Simulation summary

Q: What does HSE06 on r²SCAN geometries give for an O atom (bonded to 3 In and 1 Zn; 3.07 Å from the defect) at an O vacancy (charge +2; the missing O was bonded to 1 In and 3 Zn; nearest metals Zn at 1.8 Å, Zn at 2.7 Å, In at 3.1 Å, Zn at 3.5 Å and Ga at 3.6 Å) in In-Ga-Zn oxide (amorphous, 2:1:2 metal atomic ratio) (remark: such values missed their lab check; a learned potential made the glass; includes a lasting rearrangement of the glass)?
A: The quadrupole coupling C_Q of ¹⁷O is 0.77 MHz.

Task: estimate the DFT (PBEsol) result for Ca/Zr co-substituted wurtzite AlN with cation-site fractions of 8.33% Ca and 8.33% Zr ((0001) film at +1% biaxial strain, one quasi-random Al40Ca4Zr4N48 cell) (remark: not checked against measurements).
Answer: longitudinal sound speed along c at open circuit 9.01 km/s

Task: estimate the r2SCAN meta-GGA result for sodium replacing zinc next to a hydrogen interstitial (Na_Zn–Hᵢ) in cubic zinc(II) sulfide (charge 0, C3v symmetry, atom: the defect's Na, with 6 S, 1 H and 3 Zn as neighbours).
Answer: single-atom (Einstein) wavenumber (stiffest axis, with all other atoms held) 279 cm-1, single-atom (Einstein) wavenumber (middle axis, with all other atoms held) 278 cm-1 and single-atom (Einstein) wavenumber (softest axis, with all other atoms held) 163 cm-1

Task: estimate the B2GP-PLYP-D3(BJ)//ωB97X-D3(BJ) result for gaseous Zr(MeCp)2Me (name: methylbis(methylcyclopentadienyl)zirconium) (remark: not checked against measurements).
Answer: vertical ionization energy 5.52 eV, adiabatic ionization energy 5.52 eV and vertical electron affinity 0.14 eV

Q: What does CCSD(T)//ωB97X-D3(BJ) give for the gas-phase dissociative ionization e⁻ + Ti(NMe2) → Ti + NMe2⁺ + 2 e⁻ (remark: not checked against measurements; a ground state's spin is unsure; the ion is taken intact, though it has a lower isomer)?
A: The thermochemical threshold energy at 0 K is 11.76 eV.

Task: estimate the r²SCAN+rVV10 result for the reaction Hf(CF3COO)2* + CF3COOH(g) → Hf(CF3COO)3* + H* (on O) at a top Hf atom (originally bonded to 6 O) on HfO₂(1̄11) (monoclinic phase, bare surface) (1.31 nm² cell) (remark: not checked against measurements; a state may be metastable).
Answer: reaction energy of the ligand's uptake -2.35 eV

Task: estimate the r2SCAN meta-GGA result for O-doped GaAs (F-43m, 6.25% of As sites substituted, 1.4×10²¹ cm⁻³) (periodic array of neutral dopants, at the undoped r2SCAN lattice, no spin-orbit coupling) (remark: not checked against measurements; its carriers are neither clearly free nor bound).
Answer: computed mean energy of the impurity band in the gap (above the valence band edge) 0.94 eV, computed bottom of the impurity band in the gap (above the valence band edge) 0.00 eV, computed top of the impurity band in the gap (above the valence band edge) 1.17 eV, filling of the impurity band in the gap 50 %, share on O of the impurity band in the gap 8 % and share on O's neighbors of the impurity band in the gap 35 %

Task: estimate the harmonic transition-state theory on RPBE//rev-vdW-DF2 result for the dissociation of SiHOCH(CH₂N(CH₃)₂)(CH₃)* into dmap* and SiH* on the Ni(111) surface (dmap: 1-dimethylamino-2-propoxide).
Answer: log10 of the forward rate constant in s⁻¹ (200 °C) 0.6, log10 of the forward rate constant in s⁻¹ (300 °C) 2.8, log10 of the forward rate constant in s⁻¹ (400 °C) 4.3 and log10 of the backward rate constant in s⁻¹ (300 °C, per site at unit coverages) 7.2

Q: What does scalar-relativistic r²SCAN give for an isolated pair of neutral N and Cu atoms (lowest electronic state found, spin-unrestricted)?
A: The net number of unpaired spins (0.4 Å apart) is 2, the net number of unpaired spins (0.45 Å apart) is 2, the net number of unpaired spins (0.5 Å apart) is 2, the net number of unpaired spins (0.6 Å apart) is 2, the net number of unpaired spins (0.7 Å apart) is 2 and the net number of unpaired spins (0.8 Å apart) is 2.

Task: estimate the RPBE//rev-vdW-DF2 result for the reaction C2H2* → CHC* + H* on Al-terminated γ-TiAl(110) (remark: not checked against measurements).
Answer: reaction energy (each species adsorbed separately) -0.24 eV

Task: estimate the CCSD(T)//ωB97X-D3(BJ) result for the unimolecular decomposition of SiF₂I(g) to SiF₂(g) and I(g) (remark: not checked against measurements).
Answer: bond dissociation energy at 0 K 1.06 eV

Q: What does rev-vdW-DF2//r²SCAN+rVV10 give for the reaction [C2H3O2]* + RuCpEt(CO)2 → [C2H3O2]Ru(C5H5)Et(CO)* + CO (RuCpEt(CO)2 = dicarbonyl(cyclopentadienyl)(ethyl)ruthenium) at a full inhibitor layer of acetic acid (bound by AcOH → C2H3O2* + ½ H2; 7.6 per nm²) on clean (0001) surface of ruthenium (1.57 nm² cell) (remark: not checked against measurements)?
A: The reaction energy (from the separated reactants to the adsorbed products) is 2.15 eV and the reaction energy (from the separated reactants to the separated products) is 2.26 eV.

Q: What does rev-vdW-DF2//r²SCAN+rVV10 give for SiH₂Cl₂ on β-Ga₂O₃(010) with a fluorinated surface of 2.9 terminal and 8.7 bridging F per nm² (coverage 0.73 per nm², reacted: split into SiH2FCl (with F from the surface, unbound) and Cl (on Ga), 1 Si-Cl bond opened) (remark: not checked against measurements; the surface is metastable, as it has a lower form; other products may be lower)?
A: The reactive adsorption energy from the gas (negative if exothermic) is -0.96 eV.

Task: estimate the harmonic transition-state theory on r²SCAN+rVV10//rev-vdW-DF2 result for the reaction SiH3OC(CH3)(CHC(CH3)(O))* → SiH2OC(CH3)(CHC(CH3)(O))* + H* on Si-terminated IrSi(011) (axes b < a < c) (remark: the same calculation in rev-vdW-DF2 missed its lab check on barriers; the saddle has no imaginary mode on a rigid slab; it probably has a faster way to split; the saddle is mainly another motion than the bond's breaking).
Answer: log10 of the backward rate constant in s⁻¹ (300 °C, per site at unit coverages) -8.1 and log10 of the reaction probability per collision from the gas (300 °C) 0.0

Task: estimate the ωB97X-D3(BJ) result for gaseous BBr3(NCMe) (name: (acetonitrile)tribromoboron).
Answer: B-Br distance (center to ligand) 1.983 Å, B-N distance 1.575 Å, Br-B-Br angle 113 degrees and Br-B-N angle 105 degrees

Q: What does r2SCAN meta-GGA give for an O atom (bonded to 2 In and 2 Ga at 1.87 to 2.41 Å) in amorphous In-Ga oxide (In:Ga = 1:2) (defect-free, quenched sample 2) (remark: such values missed their lab check; a learned potential made the glass)?
A: The quadrupole coupling C_Q of ¹⁷O is -2.40 MHz and the field-gradient asymmetry η is 0.79.

Q: What does r²SCAN+rVV10 give for the reaction BH2* → BH* + H* (decomposition of an adsorbed fragment; the group's H moves to a surface Si atom that is three or more bonds from its site, and its B atom bonds to a surface Si atom that is two bonds from its site) at neighbouring atoms of two dimers in one row (Si-BH2 and Si-H) on otherwise clean silicon (001)-(2×1) surface (2.36 nm² cell) (remark: a state with two lone dangling bonds may have a lower, spin-polarized form; the reference surface isn't in its lowest form; the surface rearranged as it relaxed)?
A: The length of the new H-Si bond in the product is 1.49 Å and the length of the new B-Si bond in the product is 2.00 Å.

Task: estimate the harmonic transition-state theory on optB88-vdW//rev-vdW-DF2 result for breakdown of CH₃CH(CH₃)NCHCHNC(CH₂)CH₃ already adsorbed on Ni/Si-terminated NiSi(111) into CH₃CH(CH₃)NCHCHN* and CH₃CCH₂* (remark: the same calculation in rev-vdW-DF2 missed its lab check on barriers).
Answer: log10 of the forward rate constant in s⁻¹ (200 °C) 0.6, log10 of the forward rate constant in s⁻¹ (300 °C) 3.0, log10 of the forward rate constant in s⁻¹ (400 °C) 4.6, log10 of the backward rate constant in s⁻¹ (300 °C, per site at unit coverages) -1.3 and log10 of the reaction probability per collision from the gas (300 °C) 0.0

Q: What does r²SCAN-D4/SMD//B3LYP-D4 give for Si–Si backbond rupture by HF₂⁻ in an aqueous medium at a Si(100) site modeled as Si(OH)₂-Si on an edge of a Si10 cage with H termination (3 further explicit waters, etchant at 1 mol/L, associative path) (remark: this method missed its lab check)?
A: The Gibbs energy of the reactant complex relative to the separated reactants (25 °C) is 1.2 kJ/mol, the Gibbs energy of the first transition state relative to the separated reactants (Si-F forms and H transfer, 25 °C) is 40.8 kJ/mol, the Gibbs energy of the first intermediate relative to the separated reactants (adduct, 25 °C) is 24.5 kJ/mol, the Gibbs energy of the second transition state relative to the separated reactants (Si-Si breaks, 25 °C) is 27.9 kJ/mol, the Gibbs energy of the second intermediate relative to the separated reactants (with the bond broken and a new group on the center, 25 °C) is 11.2 kJ/mol and the Gibbs energy of the third transition state relative to the separated reactants (3 H transfers, 25 °C) is 8.3 kJ/mol.

Task: estimate the B2GP-PLYP-D3(BJ)//ωB97X-D3(BJ) result for the gas-phase dissociative ionization e⁻ + Nb(O)Me → NbO + CH3⁺ + 2 e⁻ (remark: not checked against measurements).
Answer: thermochemical threshold energy at 0 K 12.34 eV

Q: What does ωB97M-V//ωB97X-D3(BJ) give for the gas-phase dissociative ionization e⁻ + SnMeF → SnMe + F⁺ + 2 e⁻ (remark: not checked against measurements)?
A: The thermochemical threshold energy at 0 K is 22.51 eV.

Task: estimate the r2SCAN meta-GGA result for an O vacancy in amorphous In-Ga-Zn oxide (In:Ga:Zn = 3:1:2) (mean over O sites bonded to 2 In + 1 Zn) (remark: a learned potential made the glass; not checked against measurements).
Answer: energy relative to the average O site (charge +2) -0.11 eV

Q: What does r²SCAN+rVV10 give for wurtzite GaN with Sc on 33.3% of the cation sites ((0001) film at 0% biaxial strain, one quasi-random Ga32Sc16N48 cell, lowest unconstrained path found for polarization reversal in 48 formula units)?
A: The volume per cation site (at the transition state) is 24.72 Å³, the c/a ratio (at the transition state) is 1.590 and the computed band gap (at the transition state) is 2.61 eV.

Q: What does B2GP-PLYP-D3(BJ)//ωB97X-D3(BJ) give for the gas-phase dissociative ionization e⁻ + Mo(NtBu)2Cl → Mo(NtBu)Cl + NtBu⁺ (rearranged) + 2 e⁻ (remark: not checked against measurements; spin-contaminated)?
A: The thermochemical threshold energy at 0 K is 10.88 eV.

Task: estimate the DFT (PBEsol) result for wurtzite GaN with Zn on 4.17% of the cation sites and Nb on 2.08% of the cation sites (stress-free, one quasi-random Ga45Zn2NbN48 cell, single domain) (remark: not checked against measurements).
Answer: elastic constant C11 332 GPa, elastic constant C12 128 GPa, elastic constant C13 95 GPa, elastic constant C33 363 GPa and elastic constant C44 87 GPa

Task: estimate the PBE0-D3(BJ)//ωB97X-D3(BJ) result for gaseous InH2(NiPr2) (name: (diisopropylamido)dihydridoindium) (remark: not checked against measurements).
Answer: vertical ionization energy 7.38 eV, adiabatic ionization energy 6.83 eV, adiabatic electron affinity 0.46 eV and anion vertical detachment energy 1.16 eV

Q: What does HSE06 on r²SCAN geometries give for an O atom (neighbours Ga at 1.98 Å (which has 4 O), Zn at 2.01 Å (4 O), In at 2.09 Å (5 O), Zn at 2.22 Å (5 O); 2.31 Å from the defect) at an O vacancy holding one H (charge -1; as H on metal; the missing O was bonded to 2 In and 1 Ga; nearest metals In at 1.4 Å, In at 2.1 Å, Ga at 2.7 Å, Ga at 3.2 Å and Zn at 3.2 Å) in amorphous InGaZnO4 of low density (5.53 g/cm³) (remark: such values missed their lab check; a learned potential made the glass; it may ionize in a larger cell; metals trap two of the electrons, and in HSE06 such forms are almost never as stable as charge +1; the sign means little, as η is near 1)?
A: The quadrupole coupling C_Q of ¹⁷O is 3.77 MHz and the field-gradient asymmetry η is 1.

Task: estimate the rev-vdW-DF2 result for HCN* → CH* + N* on the Si-terminated Mo₃Si(110) surface.
Answer: C-N distance in the transition state (breaking bond) 1.98 Å, magnitude of the transition state's imaginary frequency (rigid slab) 489 cm-1, net Bader charge on the adsorbate in the transition state -2.46 e and zero-point correction to the forward barrier -0.07 eV

Q: What does r2SCAN meta-GGA give for P substituting for Al at the Σ7 (321)[-111] symmetric tilt grain boundary in CsCl-type NiAl (substituting for Al 2.8 Å from the boundary plane, one solute atom per 0.92 nm²) (remark: not checked against measurements)?
A: The segregation energy from a substitutional site in bulk NiAl (negative if bound) is -0.26 eV.

Q: What does r2SCAN meta-GGA give for a freestanding 2.34-nm-thick (001)-oriented thin film of titanium disilicide (Fddd, #70) (with a the shortest axis and c the longest, 11 atomic layers, 300 K, current along [1-10], by projection on atomic spheres)?
A: The share of the ballistic conductance (layer 7 from the top, Ti/Si) is 8.7 %, the share of the ballistic conductance (layer 8 from the top, Ti/Si) is 8.1 %, the share of the ballistic conductance (layer 9 from the top, Ti/Si) is 8.5 %, the share of the ballistic conductance (layer 10 from the top, Ti/Si) is 8.5 % and the share of the ballistic conductance (layer 11 from the top, Ti/Si) is 13.7 %.

Q: What does DFT-LDA give for rock salt AlN with Yb on 25% of the cation sites (stress-free, one quasi-random Al36Yb12N48 cell) (remark: the same calculation in r2SCAN+rVV10 missed its lab check)?
A: The energy relative to the wurtzite phase is 210.3 meV per formula unit.

Q: What does r2SCAN meta-GGA give for LuNi₂Si₂ (I4/mmm, #139) (remark: not checked against measurements)?
A: The share of the projected density of states at the Fermi level (Si p orbitals) is 22 % and the share of the projected density of states at the Fermi level (Si d orbitals) is 1 %.